Computed values

gaseous ZnEtCl⁺, doublet, cation of: chloro(ethyl)zinc / ωB97X-D3(BJ) / Hirshfeld charge on the Zn atom: 0.73 e / Hirshfeld charge on the ethyl ligand: 0.43 e / Hirshfeld charge on the Cl atom: -0.15 e / Hirshfeld spin population on the Zn atom: 0.20 / Hirshfeld spin population on the ethyl ligand: 0.74 / Hirshfeld spin population on the Cl atom: 0.06
gaseous ZnFCl⁺, doublet, cation of: chlorofluorozinc / ωB97X-D3(BJ) / Hirshfeld charge on the Zn atom: 0.86 e / Hirshfeld charge on the F atom: -0.28 e / Hirshfeld charge on the Cl atom: 0.42 e / Hirshfeld spin population on the Zn atom: 0.03 / Hirshfeld spin population on the F atom: 0.01 / Hirshfeld spin population on the Cl atom: 0.96
gaseous ZnMe(hfac)⁻, doublet, anion of: (hexafluoroacetylacetonato)(methyl)zinc / ωB97X-D3(BJ) / Hirshfeld charge on the Zn atom: 0.51 e / Hirshfeld charge on the methyl ligand: -0.31 e / Hirshfeld charge on the hexafluoroacetylacetonato ligand: -1.2 e / Hirshfeld spin population on the Zn atom: 0.01 / Hirshfeld spin population on the methyl ligand: 0.00 / Hirshfeld spin population on the hexafluoroacetylacetonato ligand: 0.99
gaseous ZnCl2(CO)⁺, doublet, cation of: carbonyldichlorozinc / ωB97X-D3(BJ) / Hirshfeld charge on the Zn atom: 0.65 e / Hirshfeld charge on each Cl atom: 0.01 e / Hirshfeld charge on the carbonyl ligand: 0.34 e / Hirshfeld spin population on the Zn atom: 0.01 / Hirshfeld spin population on each Cl atom: 0.50 / Hirshfeld spin population on the carbonyl ligand: 0.00
gaseous ZnMe(OAc), name: (acetato)(methyl)zinc / ωB97X-D3(BJ) / Hirshfeld charge on the Zn atom: 0.57 e / Hirshfeld charge on the methyl ligand: -0.21 e / Hirshfeld charge on the acetato ligand: -0.36 e
gaseous ZnEt2(PMe3)⁺, doublet, cation of: diethyl(trimethylphosphine)zinc / ωB97X-D3(BJ) / Hirshfeld charge on the Zn atom: 0.45 e / least positive Hirshfeld charge on one ethyl ligand: -0.13 e / most positive Hirshfeld charge on one ethyl ligand: 0.17 e / Hirshfeld charge on the trimethylphosphine ligand: 0.52 e / Hirshfeld spin population on the Zn atom: 0.11 / lowest Hirshfeld spin population on one ethyl ligand: 0.07
gaseous Zn(SiMe3)⁺, singlet, cation of: (trimethylsilyl)zinc / ωB97X-D3(BJ) / Hirshfeld charge on the Zn atom: 0.51 e / Hirshfeld charge on the trimethylsilyl ligand: 0.49 e
gaseous ZnClI⁺, doublet, cation of: chloroiodozinc / ωB97X-D3(BJ) / Hirshfeld charge on the Zn atom: 0.63 e / Hirshfeld charge on the Cl atom: -0.16 e / Hirshfeld charge on the I atom: 0.53 e / Hirshfeld spin population on the Zn atom: 0.03 / Hirshfeld spin population on the Cl atom: 0.01 / Hirshfeld spin population on the I atom: 0.97
gaseous ZnCl2(OH2)⁺, doublet, cation of: aquadichlorozinc / ωB97X-D3(BJ) / Hirshfeld charge on the Zn atom: 0.66 e / Hirshfeld charge on each Cl atom: -0.01 e / Hirshfeld charge on the aqua ligand: 0.35 e / Hirshfeld spin population on the Zn atom: 0.01 / Hirshfeld spin population on each Cl atom: 0.49 / Hirshfeld spin population on the aqua ligand: 0.0
gaseous ZnH⁻, singlet, anion of: zinc monohydride / ωB97X-D3(BJ) / Hirshfeld charge on the Zn atom: -0.63 e / Hirshfeld charge on the H atom: -0.37 e
gaseous ZnH(NH2)⁺, doublet, cation of: amidohydridozinc / ωB97X-D3(BJ) / Hirshfeld charge on the Zn atom: 0.67 e / Hirshfeld charge on the lone H on the central Zn: -0.06 e / Hirshfeld charge on the amido ligand: 0.39 e / Hirshfeld spin population on the Zn atom: 0.04 / Hirshfeld spin population on the lone H on the central Zn: -0.01 / Hirshfeld spin population on the amido ligand: 0.96
gaseous Zn(OtBu)2, name: bis(tert-butoxo)zinc / ωB97X-D3(BJ) / Hirshfeld charge on the Zn atom: 0.60 e / Hirshfeld charge on each tert-butoxo ligand: -0.30 e
gaseous ZnCl2(NH3)⁺, doublet, cation of: amminedichlorozinc / ωB97X-D3(BJ) / Hirshfeld charge on the Zn atom: 0.62 e / Hirshfeld charge on each Cl atom: -0.02 e / Hirshfeld charge on the ammine ligand: 0.43 e / Hirshfeld spin population on the Zn atom: 0.01 / Hirshfeld spin population on each Cl atom: 0.49 / Hirshfeld spin population on the ammine ligand: 0.00
gaseous ZnMe(NEt2)⁺, doublet, cation of: (diethylamido)(methyl)zinc / ωB97X-D3(BJ) / Hirshfeld charge on the Zn atom: 0.59 e / Hirshfeld charge on the methyl ligand: -0.10 e / Hirshfeld charge on the diethylamido ligand: 0.51 e / Hirshfeld spin population on the Zn atom: 0.04 / Hirshfeld spin population on the methyl ligand: -0.01 / Hirshfeld spin population on the diethylamido ligand: 0.96
gaseous ZnMe(SH), name: methyl(sulfanyl)zinc / ωB97X-D3(BJ) / Hirshfeld charge on the Zn atom: 0.47 e / Hirshfeld charge on the methyl ligand: -0.21 e / Hirshfeld charge on the sulfanyl ligand: -0.26 e
gaseous ZnMeEt, name: ethyl(methyl)zinc / ωB97X-D3(BJ) / Hirshfeld charge on the Zn atom: 0.50 e / Hirshfeld charge on the methyl ligand: -0.25 e / Hirshfeld charge on the ethyl ligand: -0.25 e